When a lone Y ad-atom on Al(100) is calculated with transition-state theory on r2SCAN+rVV10 (remark: this method missed its lab check on barriers), the Γ_hop per path in the easiest direction at 25 °C is 55000 s⁻¹, the Γ_hop per path in the easiest direction at 100 °C is 1.9e+06 s⁻¹, the Γ_hop per path in the easiest direction at 250 °C is 1.1e+08 s⁻¹ and the Γ_hop per path in the easiest direction at 400 °C is 1e+09 s⁻¹.

When an O vacancy near an interface of the HfO2/SiO2/Si(001) stack (2.8 Å into amorphous HfO2 from interface 3 (the second SiO2/HfO2 interface), site bonded to 4 Hf) is calculated with TASK (remark: one site in one model; shallow levels aren't counted; the defect moves or rebonds away from this site; a lower structure may be missing), the ground-state charge state in the p-type limit (EF at the Si VBM) is 2 e and the most stable charge state for a Fermi level at the Si conduction-band edge is 0.00 e.

We ran r2SCAN+rVV10 on acetic acid adsorbed on α-cristobalite SiO2(101) with 4.9 Si-H per nm² (coverage 0.61 per nm², reacted: C2H5O2 (with H from the surface, on Si)) (remark: not checked against measurements; other products may be lower) and found that its E_ads for reactive adsorption from the gas phase (negative if exothermic) is -1.53 eV.

We ran HSE06 at r2SCAN's lattice on N on O's site next to W on Hf's site in HfZrO4 (Pc) (polar orthorhombic phase, Hf and Zr in alternate (001) planes, charge 0, at a 3-fold site of O, C1 symmetry) and found that its N-W bond distance at the defect site is 1.768 Å.

When S diffusion along the Σ5 (210)[001] symmetric tilt grain boundary in fcc Ir is calculated with r2SCAN meta-GGA (remark: this method missed its lab check), the energy of the segregated solute minus that at its most stable site in bulk Ir is -1.98 eV.

We ran RPBE on orthorhombic ReCoB (Pnma, orthorhombic) (remark: not checked against measurements; the lattice has imaginary phonons at 295 K in one or more functionals) and found that its ballistic conductance per unit area across the (001) plane is 0.454 ×10¹⁵ S/m², its ballistic conductance per unit area across the (100) plane is 0.379 ×10¹⁵ S/m², its ballistic conductance per unit area across the (010) plane is 0.720 ×10¹⁵ S/m², its ballistic conductance per unit area across the (110) plane is 0.648 ×10¹⁵ S/m², its ballistic conductance per unit area across the (101) plane is 0.415 ×10¹⁵ S/m² and its ballistic conductance per unit area across the (011) plane is 0.670 ×10¹⁵ S/m².

When the reaction As-As + HCl → As-Cl + H-As of one molecule with one As-As bond in a-As2Se3 (at one 2.5 Å bond picked as typical, with the attacked As bonded to 2 Se and 1 As, and the leaving As to 2 Se and 1 As at angles of 89° and 101° to the bond, before the molecule comes) is calculated with r2SCAN+rVV10 (remark: a learned potential made the glass), the Bader atomic charge Q of the attacked arsenic centre is 0.32 e and the QTAIM charge of the leaving As atom is 0.38 e.

We ran r2SCAN meta-GGA on Y diffusion by exchange with a vacancy in cubic NiAl (Pm-3m, cubic) (begun from Y on an Ni site and an Ni vacancy, lowest pair configuration with Y relocated to an Al site) (remark: not checked against measurements; may not be converged with the cell's size; the host rearranges differently round the pair and the lone vacancy) and found that its impurity–vacancy binding energy (positive if attractive) is 0.61 eV.

When an As-site vacancy next to Si replacing As in GaAs (charge +1, spin 1/2, about Cs symmetry, nucleus: Ga with 1 Si at 2.35 Å and 2 As at 2.42 Å, 4.32 Å from the atom with the most spin) is calculated with HSE06 hybrid DFT (remark: this charge is never the stable one; the isotropic part lacks core polarization), the principal value of A(⁶⁹Ga) closest to zero is 4.36 MHz, the middle principal value of A(⁶⁹Ga) by magnitude is 4.73 MHz and the principal value of A(⁶⁹Ga) with the greatest magnitude is 35.9 MHz.

We ran LAK on r2SCAN geometries on an O atom (bonded to 3 Ga; 3.16 Å from the defect) at an O vacancy holding one H (charge -1; as H on metal; the missing O was bonded to 2 Ga and 2 Zn; nearest metals Zn at 1.6 Å, Ga at 1.8 Å, Ga at 2.1 Å, Zn at 2.2 Å and Ga at 3.2 Å) in a-GaZnO (Ga:Zn = 5:1) (remark: such values missed their lab check; a learned potential made the glass; metals trap two of the electrons) and found that its ¹⁷O quadrupolar coupling constant C_Q is 4.68 MHz.

We ran DFT (PBEsol) on randomly placed B atoms on Si sites in CoSi (P213) (12.0 per 100 lattice sites, or 24% of the Si sites, begun with parallel moments) and found that its minimum interatomic distance r_min for B-B pairs is 1.78 Å, its shortest B–Si distance is 2.40 Å, its shortest B–Co distance is 1.98 Å, its minimum interatomic distance r_min for Si-Si pairs is 2.56 Å, its shortest Si–Co distance is 2.19 Å and its minimum interatomic distance r_min for Co-Co pairs is 2.38 Å.

When the vapor-phase ligand metathesis of WH3F3 with SiH4 giving WH4F2 and SiH3F is calculated with transition-state theory with Eckart tunneling on r2SCAN-D4//ωB97X-D3(BJ) (remark: not checked against measurements), the base-10 logarithm of the limiting high-pressure rate constant k∞ in cm³ molecule⁻¹ s⁻¹ at 100 °C is -19.2, the base-10 logarithm of the limiting high-pressure rate constant k∞ in cm³ molecule⁻¹ s⁻¹ at 200 °C is -18.0, the base-10 logarithm of the limiting high-pressure rate constant k∞ in cm³ molecule⁻¹ s⁻¹ at 300 °C is -17.2 and the base-10 logarithm of the limiting high-pressure rate constant k∞ in cm³ molecule⁻¹ s⁻¹ at 400 °C is -16.6.

We ran PBEsol on HSE06 geometries on Ge on Al's site next to Ge on Al's site in α-Al2O3 (R-3c) (charge -1, spin 1/2, about C1 symmetry, nucleus: O with 3 Al at 1.85 to 1.98 Å and 1 Ge at 2.14 Å, 2.14 Å from the atom with the most spin) (remark: this charge is never the stable one) and found that its ¹⁷O Fermi contact term is -39.6 MHz, its ¹⁷O dipolar hyperfine coupling T (A∥ = a_iso + 2T) is -8.25 MHz, its CQ(¹⁷O) is 2.14 MHz and its Voronoi spin population of the atom is 0.053 electrons.

When the surface reaction CH3OH* → CH3O* + H* over Ru(10-15) at a chd coverage of 1.2 per nm² (1.69 nm² cell, chd: 1,3-cyclohexadiene) is calculated with harmonic transition-state theory on optB88-vdW//rev-vdW-DF2 (remark: the same calculation in rev-vdW-DF2 missed its lab check on clean surfaces' barriers; any barrier to entering the layer is left out), the log₁₀ of the reaction probability per gas-surface collision at 300 °C, without blocking by the layer is -0.2.

When Ga on Si's site next to Si on C's site in 4H-SiC (P63mc) (in its lowest form at each charge) is calculated with HSE06 hybrid DFT (remark: not checked against measurements), the lowest principal elastic dipole moment at charge 0 (positive sign: defect expands the lattice) is 18.5 eV, the intermediate eigenvalue of the elastic dipole tensor in charge state 0 (positive for lattice expansion) is 29.4 eV and the largest eigenvalue of the defect force-dipole tensor at charge 0 (positive when the defect expands the lattice) is 30.5 eV.

We ran HSE06 hybrid DFT on a Hf-site vacancy next to W replacing Hf in monoclinic HfO2 (P21/c, monoclinic) (spin state with total moment 0 μB for defect charge -2 and 1 μB for defect charge -3) and found that its ΔQ (-2/-3) is 1.90 amu^½ Å and its maximum ionic displacement between the -2 and -3 charge states is 0.16 Å.

We ran RPBE on an unsaturated Ge bond with Ge_2Si back-bonds near the SiO2/Si0.25Ge0.75(001) interface, Si0.25Ge0.75 being strain-free (0.5 Å into the Si0.25Ge0.75 from interface 2, total charge 0, reaction: Ge• + HF → Ge-F + H) (remark: one path at one site in one model; the released atom ends up bonded, not free; not checked against measurements) and found that its initial-state energy relative to the isolated neutral dangling bond and gas-phase HF is 0.32 eV, its saddle-point energy relative to the neutral dangling bond and HF at infinite separation is 1.44 eV and its formation energy of the final state from the neutral dangling bond and gas-phase HF is 0.24 eV.

We ran RPBE on a P interstitial defect in hexagonal Co (P63/mmc, hexagonal) (ferromagnetic, energetically preferred site, P with 8 Co neighbors) and found that its energy quantum of the softest of the three localised phosphorus vibrations with the host held fixed is 41 meV, its intermediate ħω of the three localized P modes in a rigid host lattice is 46 meV and its energy of the highest of the three local vibrational modes of P in a frozen host lattice is 61 meV.

When germanium impurity atoms dissolved in trigonal Ta2N (P-31m, trigonal) (chemical-potential range limited by precipitation of the pure elements or by vacancies forming spontaneously, without other compounds as competing phases) is calculated with PBEsol on r2SCAN geometries (remark: the same calculation in r2SCAN missed its lab check), the equilibrium activation energy Q for diffusion via Ta vacancies in the Ta-rich limit, measured from its lowest-energy site is 5.71 eV and the Q (V_Ta mechanism, equilibrium, N-rich, from the most stable site) is 4.04 eV.

When the surface reaction SiH3N(CH3)2(a) → SiH2N(CH3)2(a) + H(a) on the Si termination of TaSi2(10-12) in the presence of 11.8 preadsorbed Si atoms per nm² (cell cross-section 1.53 nm^2) is calculated with r2SCAN+rVV10//rev-vdW-DF2 (remark: the same calculation in rev-vdW-DF2 missed its lab check on clean surfaces' barriers; the saddle has no imaginary mode on a rigid slab), the activation barrier relative to the adsorbed reactant is 0.58 eV and the ETS − E(gas-phase reactant) is -0.63 eV.

We ran r2SCAN meta-GGA on an O atom (bonded to 3 Ga; 2.23 Å from the defect) at interstitial H (charge -1; as H on metal; nearest metals Ga at 1.5 Å, Ga at 2.6 Å, Ga at 2.6 Å, Ga at 2.7 Å and Ga at 3.4 Å) in amorphous Ga2O3 (remark: such values missed their lab check; a learned potential made the glass; usually not the lowest form at this charge) and found that its ¹⁷O quadrupolar coupling constant C_Q is 4.93 MHz and its ηQ is 0.76.

When the ligand transfer F* + SiBr4 → Br* + SiFBr3, which hands Br to a top Zn atom (originally bonded to 5 F) on ZnF2(110) facet (1.65 nm^2 surface supercell) is calculated with HSE06-D3(BJ)//r2SCAN+rVV10 (remark: r2SCAN+rVV10 missed its lab check on barriers; a more strongly bound state lies off this path), the overall barrier including desorption (largest rise from any state to a later one) is 0.69 eV.

When a Ga atom (bonded to 5 O; 2.39 Å from the defect) at interstitial H (charge +1; as a hydroxyl; nearest metals Ga at 2.4 Å, Ga at 2.5 Å, Ga at 2.9 Å, In at 3.0 Å and Ga at 3.1 Å) in amorphous In-Ga oxide (In:Ga = 1:5) is calculated with r2SCAN meta-GGA (remark: such values missed their lab check; a learned potential made the glass; includes a lasting rearrangement of the glass), the ⁷¹Ga quadrupolar coupling constant C_Q is -21.0 MHz and the ηQ is 0.76.

When SiH3SiH2SiH2 adsorbed on Si-terminated NiSi2(111) precovered with 5.2 CH2CHCH2 per nm² (1.15 nm² cell) is calculated with rev-vdW-DF2 (remark: the surface itself rearranges; the layer has a lower arrangement that the search missed; the search may have missed a lower arrangement of the layer), the shortest bond from adsorbate Si to surface Si is 2.38 Å, the length of the longest Si-H bond within the adsorbed species is 1.50 Å and the max. Si-Si bond length (adsorbate) is 2.36 Å.

When the reaction W-O + HBr → W-Br + H-O of one molecule with one W-O bond in a-WO3 (minimum over the sampled bonds of this type) is calculated with r2SCAN on r2SCAN+rVV10 geometries (remark: barely checked against measurements; a learned potential made the glass; its cells are open ones, with large voids; probably about 0.2 eV too low, to judge by coupled cluster on molecules; the search is unsure in glasses with a metal; the molecule may have easier ways to react; the attacked bond doesn't fully break), the reaction barrier measured from the free molecule and the empty glass is 0.02 eV.

We ran B2GP-PLYP-D3(BJ)//ωB97X-D3(BJ) on the gas-phase dissociation TeH(OtBu) → Te(OtBu) + H (remark: not checked against measurements) and found that its bond dissociation energy at 0 K is 2.50 eV.

We ran r2SCAN+rVV10 on the ligand transfer F* + SOCl2 → Cl* + SOFCl, which hands Cl to a top Zr atom (originally bonded to 6 F) on (100)-oriented β-ZrF4 surface (1.54 nm^2 surface supercell) and found that its bond distance of the new Cl–Zr bond in the final state is 2.32 Å.

We ran r2SCAN+rVV10 on the etch step (*Si)SiBr3 + H(g) → *Si• + SiHBr3(g) (H• breaking the last Si-Si back bond) on Si(111), with one H on each top Si atom (1.15 nm² cell) (remark: this method missed its lab check on barriers; for an etchant aimed at that atom, though a free one may go elsewhere; no saddle was found; semilocal DFT tends to lower or remove radicals' barriers) and found that its activation energy Ea referenced to the path's starting point is 0.00 eV and its overall energy barrier (largest increase from any state to a subsequent one, including desorption) is 0.32 eV.

We ran G0W0@ωB97X-D3(BJ)//ωB97X-D3(BJ) on gaseous HfF4(AsH3) (name: (arsine)tetrafluorohafnium) (remark: not checked against measurements) and found that its negative of the energy of occupied level 1 relative to vacuum, counted from the highest, degenerate levels grouped is 11.6 eV, its negative of the energy of occupied level 2 relative to vacuum, counted from the highest, degenerate levels grouped is 14.3 eV, its negative of the energy of occupied level 3 relative to vacuum, counted from the highest, degenerate levels grouped is 14.6 eV, its negative of the energy of occupied level 4 relative to vacuum, counted from the highest, degenerate levels grouped is 14.6 eV, its negative of the energy of occupied level 5 relative to vacuum, counted from the highest, degenerate levels grouped is 14.8 eV and its negative of the energy of occupied level 6 relative to vacuum, counted from the highest, degenerate levels grouped is 15.6 eV.

We ran optB88-vdW//rev-vdW-DF2 on the elementary step *CH2C(CH2)NH → *CH2C(CH2)N + *H on the Ni/Si-terminated (010) facet of NiSi in the cell setting with b < a < c (remark: the same calculation in rev-vdW-DF2 missed its lab check) and found that its activation barrier relative to the adsorbed reactant is 1.14 eV.

We ran optB88-vdW on rev-vdW-DF2 geometries on an ordered monolayer of the thiol C6H6S (R-SH → RS* + ½ H2, R = phenyl) on Nb(110) (clean surface) (molecular coverage 4.34 nm⁻², 2 per periodic cell) (remark: this kind of calculation missed its lab check; such changes were mostly too negative; noisy by about 0.05 eV) and found that its overlayer-induced change in work function ΔW is -1.80 eV.

When rutile GeO2:Cl (P42/mnm) with Cl_O on 2.08% of O sites, 1.5×10²¹ cm⁻³ (neutral dopants on a regular lattice, r2SCAN cell of the dopant-free crystal, SOC off) is calculated with r2SCAN meta-GGA (remark: not checked against measurements), the Fermi energy measured from the bottom of the conduction band is 1.255 eV.